{"formula": "MnAlSn", "sg": "P4/nmm", "xc": "GGA-PBE", "electronic density of states near the Fermi level (within about 0.2 eV) [states/eV per atom]": 0.482, "spin polarization near the Fermi level [%]": 13.14, "maximum local spin moment [μ_B]": 2.302}
{"formula": "HfPtAl2", "sg": "Pmc21", "case": "on the lattice of TiPtAl2", "xc": "GGA-PBEsol", "electronic density of states near the Fermi level (within about 0.2 eV) [states/eV per atom]": 0.547}